First-principles data

Formula  System  Functional  Remark  Result
the reaction Al(C2H5)3* → Al(C2H5)2* + C2H5* on Al-terminated Al3Ta(110) precovered with 7.2 Cl per nm²  1.4 nm² cell  rev-vdW-DF2  this method missed its lab check on clean surfaces' barriers; the barrier may be far too high, as the path may not begin at the reactant's lowest pose; the surface itself rearranges; counts from the reactant's rearranged layer; the top may be too high, as its layer is in a higher form than the reactant's; may include a further rebuilding of the surface; any barrier to entering the layer is left out  saddle-point energy with respect to the gaseous reactant -0.19 eV
reaction SiH3N(CH3)2* → SiH2N(CH3)2* + H* on Si-terminated PtSi(011) (axes b < a < c) precovered with 3.8 PF3 per nm²  1.58 nm² cell  RPBE//rev-vdW-DF2  counts from the reactant's rearranged layer; any barrier to entering the layer is left out  saddle-point energy with respect to the gaseous reactant 1.22 eV
surface reaction CH3OH_ads → CH3O_ads + H_ads on Mo(110) with 1.7 × 10¹⁴ cm⁻² of preadsorbed C6H6  1.75 nm² cell  optB88-vdW//rev-vdW-DF2  the same calculation in rev-vdW-DF2 missed its lab check on clean surfaces' barriers; any barrier to entering the layer is left out  saddle-point energy with respect to the gaseous reactant -0.47 eV
reaction Ru(cymene)(chd)* → Ru(cyclo[CH2CHCHCHCHCH])(cymene)* + H* on Ru(10-15) precovered with 0.6 cymene per nm²  1.69 nm² cell, chd: 1,3-cyclohexadiene, cymene: p-cymene  r2SCAN+rVV10//rev-vdW-DF2  the same calculation in rev-vdW-DF2 missed its lab check on clean surfaces' barriers; the barrier may be far too high, as the path may not begin at the reactant's lowest pose; the layer rearranges into a higher form than its reference, and a lower one may exist; the search may have missed a lower arrangement of the layer  saddle-point energy with respect to the gaseous reactant -5.26 eV; TS energy shift, covered minus clean surface, gas-referenced 1.09 eV
splitting of an acac ligand from adsorbed Rh(acac)3, giving adsorbed Rh(acac)2 and co-adsorbed acac, on the rhodium (111) surface precovered with 3.8 CO per square nanometre  1.57 nm² cell, acac: acetylacetonate  optB88-vdW//rev-vdW-DF2  the same calculation in rev-vdW-DF2 missed its lab check on clean surfaces' barriers; any barrier to entering the layer is left out; DFT didn't follow the whole path  saddle-point energy with respect to the gaseous reactant -1.96 eV
reaction Ir(C2H4)2(acac)* → Ir(C2H4)(acac)* + C2H4* on Ir(211) precovered with 2.2 B per nm²  1.82 nm² cell, acac: acetylacetonate  rev-vdW-DF2  this method missed its lab check on clean surfaces' barriers; DFT didn't follow the whole path  saddle-point energy with respect to the gaseous reactant -2.90 eV
the reaction Co(CO)3(NO)* → Co(CO)3* + NO* on Co/Si-terminated CoSi(100) precovered with 20.5 Co per nm²  1.17 nm² cell  rev-vdW-DF2  this method missed its lab check on clean surfaces' barriers  saddle-point energy with respect to the gaseous reactant -3.54 eV
reaction SiCl4* → SiCl3* + Cl* on Ni-terminated δ-Ni2Si(100) (axes b < a < c) precovered with 2.9 CH2CHCH2 per nm²  1.05 nm² cell  RPBE//rev-vdW-DF2  the layer rearranges into a higher form than its reference, and a lower one may exist  saddle-point energy with respect to the gaseous reactant 2.15 eV
reaction Ni(tmeda)Cl2* → Ni(tmeda)Cl* + Cl* on Ni/Si-terminated NiSi(111) precovered with 2.6 H per nm²  1.54 nm² cell, tmeda: tetramethylethylenediamine  RPBE//rev-vdW-DF2  any barrier to entering the layer is left out; may be bound too weakly, as this method favours another spin  saddle-point energy with respect to the gaseous reactant 0.10 eV
reaction AlH3(N(CH3)3)* → AlH3* + N(CH3)3* on Al-terminated Al3Ti(110) precovered with 17.9 Ti per nm²  1.4 nm² cell  optB88-vdW//rev-vdW-DF2  the same calculation in rev-vdW-DF2 missed its lab check on clean surfaces' barriers; the surface itself rearranges; the program warned about an electronic state; further bonds break past the saddle  saddle-point energy with respect to the gaseous reactant -3.32 eV; TS energy shift, covered minus clean surface, gas-referenced -2.47 eV
Mo(CO)6* → Mo(CO)5* + CO* step on Si-terminated tetragonal-phase MoSi2(112) at an Mo pre-coverage of 19.4 nm⁻²  1.65 nm² cell  rev-vdW-DF2  this method missed its lab check on clean surfaces' barriers; only an estimate, as no saddle converged; the top lies below the separated reactants or products  saddle-point energy with respect to the gaseous reactant -5.32 eV
dissociation of adsorbed SiF3N(CH3)2 to adsorbed N(CH3)2 and SiF3 on Si-terminated HfSi(210) (lattice constants b < c < a)  -  RPBE//rev-vdW-DF2  DFT didn't follow the whole path  saddle-point energy with respect to the gaseous reactant 0.78 eV
elementary step HI* → H* + I* on the (110) surface of CoAl terminated by both Al and Co, pre-covered with 3.3 I per nm²  0.91 nm² cell  RPBE//rev-vdW-DF2  any barrier to entering the layer is left out; the saddle is mainly another motion than the bond's breaking  saddle-point energy with respect to the gaseous reactant -0.11 eV
SiCl4* → SiCl3* + Cl* elementary reaction on Si-terminated Mo3Si ((110) facet) with an Cl precoverage of 4.4 per nm²  1.35 nm² cell  r2SCAN+rVV10//rev-vdW-DF2  the same calculation in rev-vdW-DF2 missed its lab check on clean surfaces' barriers; any barrier to entering the layer is left out; DFT didn't follow the whole path  saddle-point energy with respect to the gaseous reactant -0.27 eV
reaction Ru(acac)3* → Ru(CH3C(O)CC(CH3)O)(acac)2* + H* on Al-terminated RuAl(100) precovered with 1.9 CH3CH(CH2)CH3 per nm²  1.61 nm² cell, acac: acetylacetonate  optB88-vdW//rev-vdW-DF2  the same calculation in rev-vdW-DF2 missed its lab check on clean surfaces' barriers; any barrier to entering the layer is left out  saddle-point energy with respect to the gaseous reactant -1.89 eV
elementary step Co(CH2CHCH2)(CO)3* → Co(CH2CHCH)(CO)3* + H* on the Si termination of CoSi2(111) at 6.1 nm⁻² Co precoverage  1.49 nm² cell  RPBE//rev-vdW-DF2  further bonds break past the saddle  saddle-point energy with respect to the gaseous reactant 0.40 eV
reaction EtCpH* → (EtCp)* + H* on Si-terminated NiSi2(111) precovered with 13.0 Si per nm²  1.15 nm² cell, EtCpH: 1-ethylcyclopentadiene  r2SCAN+rVV10//rev-vdW-DF2  the same calculation in rev-vdW-DF2 missed its lab check on clean surfaces' barriers; the barrier may be too high, as the path starts above the reactants' lowest state; the surface itself rearranges  saddle-point energy with respect to the gaseous reactant -0.18 eV; TS energy shift, covered minus clean surface, gas-referenced 0.34 eV
reaction TiCpCl3* → Ti(cyclo[CCHCHCHCH])Cl3* + H* on Al-terminated γ-TiAl(110) precovered with 17.5 Al per nm²  1.37 nm² cell  optB88-vdW//rev-vdW-DF2  the same calculation in rev-vdW-DF2 missed its lab check on clean surfaces' barriers; the barrier may be too low, as DFT didn't follow the whole path; the saddle is mainly another motion than the bond's breaking  saddle-point energy with respect to the gaseous reactant -0.14 eV
surface step Al(C2H5)3(ads) → Al(C2H5)2(ads) + C2H5(ads) on Al/Ir-terminated IrAl(110) with a preadsorbed PF3 coverage of 2.9 nm⁻²  1.02 nm² cell  rev-vdW-DF2  this method missed its lab check on clean surfaces' barriers; the barrier may be far too high, as the path may not begin at the reactant's lowest pose; the saddle has no imaginary mode on a rigid slab  saddle-point energy with respect to the gaseous reactant -0.87 eV
reaction Ti(N(CH3)2)3(Cp)* → Ti(N(CH3)2)2(Cp)* + N(CH3)2* on Si-terminated C54-TiSi2(111) precovered with 7.7 CH3 per nm²  1.82 nm² cell  rev-vdW-DF2  this method missed its lab check on clean surfaces' barriers; the barrier may be too high, as the path starts above the reactants' lowest state; the surface itself rearranges; the layer rearranges into a higher form than its reference, and a lower one may exist  saddle-point energy with respect to the gaseous reactant 1.54 eV
reaction Al(N(CH3)2)3* → Al(N(CH3)2)2* + N(CH3)2* on Al/Sc-terminated Al3Sc(111) precovered with 2.0 acac per nm²  2.03 nm² cell, acac: acetylacetonate  optB88-vdW//rev-vdW-DF2  the same calculation in rev-vdW-DF2 missed its lab check on clean surfaces' barriers  saddle-point energy with respect to the gaseous reactant -1.17 eV; TS energy shift, covered minus clean surface, gas-referenced 0.42 eV
BH2N(C(CH3)(NCH3))(CH3)* → Me-amd* + BH2* on the Co(0001) surface  Me-amd: N,N'-dimethylacetamidinate  rev-vdW-DF2  this method missed its lab check  saddle-point energy with respect to the gaseous reactant -1.52 eV
dissociation of adsorbed Si2Cl6 into SiCl2SiCl3* and Cl* on Si-terminated NbSi2(10-12) bearing 3.9 CH3O per nm²  1.53 nm² cell  RPBE//rev-vdW-DF2  the layer rearranges into a higher form than its reference, and a lower one may exist; any barrier to entering the layer is left out  saddle-point energy with respect to the gaseous reactant 1.55 eV